the first transition state in the aqueous oxidation of the Ge-H bond of Ge(SiH3)2(OH)-H (a cluster model of SiGe) by H2O2, 3 further explicit waters, etchant at 1 mol/L, multistep oxidation; at this point: Ge-O forms and 3 H transfers by ωB97M-V/SMD//B3LYP-D4 → Ge-H Wiberg bond order (bond to the leaving group) 0.93, intrinsic atomic orbital charge on the central Ge 0.50 e, intrinsic atomic orbital charge on the leaving H -0.10 e, Ge-O Wiberg bond order (forming bond) 0.18